DFT-HSE06 predicts that a substitutional nitrogen impurity at the oxygen site adjacent to a substitutional zirconium impurity at the hafnium site in orthorhombic HfO2 [Pca2_1] (charge 0, spin 1/2, on the O site with 3 Hf at a mean 2.10 Å, about C1 symmetry, nucleus: O with 4 Hf at 2.13 to 2.24 Å, 2.78 Å from the atom with the most spin) (remark: the electron may be partly the host's own) has a p-projected spin magnetization within the atom's PAW sphere of 0.019 electrons.

DFT-HSE06 gives Y on Al's site next to Zn on Al's site in wurtzite AlN [P63mc] (charge +1, spin 1, about C1 symmetry, nucleus: N with 2 Al at 1.87 to 1.93 Å, 1 Zn at 1.96 Å and 1 Y at 2.18 Å, with the most spin) a p-projected spin magnetization within the atom's PAW sphere of 0.435 electrons.